compound, case, method, remark, result
reaction H2* + Cl* → HCl* + H* on Si-terminated Mo3Si(110) precovered with 8.9 Cl per nm², 1.35 nm² cell, optB88-vdW//rev-vdW-DF2, "the same calculation in rev-vdW-DF2 missed its lab check on clean surfaces' barriers; the layer rearranges into a higher form than its reference, and a lower one may exist; the barrier may be too low, as DFT didn't follow the whole path; it binds differently on the clean surface", "TS energy shift, covered minus clean surface, gas-referenced 1.46 eV"
cyclo[CH(SiI3)CHCHCHCH](ads) → Cp(ads) + SiI3(ads) on tetragonal MoSi2(110) with Mo/Si termination, -, harmonic transition-state theory on optB88-vdW//rev-vdW-DF2, "the same calculation in rev-vdW-DF2 missed its lab check on barriers; the path may rise further; only an estimate, as no saddle converged", "log10 kf(200 °C) in s⁻¹ 8.3; log10 kf(300 °C) in s⁻¹ 8.9; log10 kf(400 °C) in s⁻¹ 9.2; lg(k_rev/s⁻¹) at 300 °C, site-normalised, unit coverages 3.6; log10 of the reaction probability per gas-surface collision at 300 °C 0.0"